an O vacancy with added F near the interface of HfO2 on Si(001), 1.1 Å into the amorphous HfO2 from interface 1, the upper (001) face of Si against HfO2
functional: r²SCAN
remark: one site in one model; includes a wider rearrangement of the stack; not checked against measurements
detachment energy of fluorine as a free atom, with the charge state staying at 0: 4.52 eV
BE relative to gas-phase atomic F (E_C − E_F = 0 in Si, positive = favorable binding): 5.29 eV

Hf0.5Zr0.5O2 (Pca2₁) doped with Ti at 12.5% of the cation sublattice, ε = +2% (biaxial), (111) film, Hf14Zr14Ti4O64 SQS supercell, uniform P reversal, oxygen moving across the cation planes via a Pbcm structure
functional: HSE06 on r2SCAN+rVV10 geometries
remark: not checked against measurements
barrier height for polarization switching: 182.5 meV per formula unit

vapor-phase conversion of RhCl3 to Rh(CH3C(O)O)Cl2 by protonolysis with CH3C(O)OH (byproduct HCl)
functional: transition-state theory with Eckart tunneling on ωB97M-V//ωB97X-D3(BJ)
remark: this method missed its lab check on rates; a ground state's spin is unsure; needs a change of spin, so may be far slower; overstated, as the saddle lies below the reactants
log10(k_∞/k_coll) at 100 °C on the singlet surface: -1.1
log10(k_∞/k_coll) at 200 °C on the singlet surface: -2.1
log10(k_∞/k_coll) at 300 °C on the singlet surface: -2.7
log10(k_∞/k_coll) at 400 °C on the singlet surface: -3.1

zircon-type hafnium silicate, Y_Hf–F_O, lowest-energy structure taken separately for each charge
functional: HSEsol
remark: not checked against measurements
Ω_rel at q = 0: 8.3 Å^3
biaxial strain coefficient of the formation energy, (001) plane, tensile strain positive, charge state q = 0: -159 meV/%
strain derivative of the defect formation energy for uniaxial stress along [100] (tensile strain positive), charge state 0, minimum over defect orientations: -90 meV/%
maximum ∂E_form/∂ε over orientations, uniaxial tension along [100] with lateral relaxation, charge state 0: -60 meV/%